At the r2SCAN level, Bi substituting for Ge (site 1 of 2) in Ge (P43212) (1 in 48) shows a lattice parameter along the a axis of 5.997 Å, a lattice parameter c of 7.093 Å, an average nearest-neighbor distance at the 4-coordinate dopant site of 2.758 Å and a volume change per atom of 1.696 %.
At the r2SCAN level, Ta2NbGe2 (P4/mbm, No. 127) shows a lattice parameter along the a axis of 6.836 Å, a lattice parameter c of 3.550 Å, a volumetric mass density of 12.01 g cm⁻³, a ⟨dNN⟩ of 2.622 Å and a shortest interatomic distance d_min of 2.596 Å.
At the r2SCAN level, Ge substituting for Co in Co2AlSi2 (P-3m1) (1 in 12) shows a lattice parameter along the a axis of 3.956 Å, a lattice parameter c of 4.579 Å, an average nearest-neighbor distance at the 11-coordinate dopant site of 2.596 Å and a volume change per atom of 3.155 %.
According to HSE06, ordered Cd0.125Zn0.875Te (P3m1, No. 156) has a lattice parameter along the a axis of 4.370 Å and a lattice parameter c of 28.83 Å.